Computed values

r²SCAN predicts that YPd2Ge2 in I4/mmm, no. 139 (-0.5% [100] uniaxial strain) (remark: without LO-TO splitting) has a highest phonon wavenumber at q = 0 (without LO–TO splitting) of 263 cm-1.
HSE gives HfTaNbC3 in P-3m1, no. 164 a calculated band gap of 0.00 eV.
GGA-PBEsol predicts that YZrAl6 in P-6m2 has a B0 of 92 GPa.
r2SCAN-L gives Mn in R-3m (at 5 GPa) a DOS within ~0.2 eV of EF of 1.395 states/eV per atom and a Fermi velocity averaged over the Fermi surface of 2.839 10⁵ m/s.
HSE gives Rh2O3(II)-type Ga2O3 (-2% [001] uniaxial strain) a calculated band gap of 4.31 eV. As measured, unstrained Ga2O3 (β, C2/m) has a band gap of 4.6 eV.
LDA gives rhombohedral BaBiO3 a DOS within ~0.2 eV of EF of 0.070 states/eV per atom.
r²SCAN predicts that CsRb2InCl6 in R3 has an electron effective mass m* of 0.74 m_e.
MACE-MPA-0 (machine-learned potential) predicts that InAlBAs3 in P3m1, no. 156 (remark: without LO-TO splitting) has a highest phonon wavenumber at q = 0 (without LO–TO splitting) of 446 cm-1.
BLYP predicts that Sn6S3TeSe2 in Cm, no. 8 (remark: doubtful: it relaxed to a cell whose proportions differ from the given one's by over 8%) has a ΔEf of -0.38 eV atom⁻¹.
rSCAN gives Mg2NiAg in P4/mmm, no. 123 a DOS within ~0.2 eV of EF of 0.445 states/eV per atom and a Fermi velocity averaged over the Fermi surface of 6.566 10⁵ m/s.
HSE gives α-SnSe in Pnma a calculated band gap of 1.08 eV. Measurements on SnSe (Pnma) find a band gap of 0.9 eV (orthorhombic).
HSEsol predicts that Ge5Si2C in Cmm2 has a V/N of 18.4 Å³ per atom.
GGA-PBEsol predicts that Nb10MnRe in I4/mmm, no. 139 has a V/N of 16.6 Å³ per atom.
HLE17 gives ordered Mg0.5Cd0.5S in C2/m, no. 12 a calculated band gap of 1.86 eV.
GGA-PBEsol predicts that Ca2HgZnSe4 in R3m (on the lattice of Ca2HgZnS4) has a frequency of the lowest Γ-point optical mode (negative values denote imaginary frequencies) of -48.44 cm-1.
GGA-PBEsol predicts that CaNi3ZnAl in P2/m, no. 10 has a DOS within ~0.2 eV of EF of 0.564 states/eV per atom.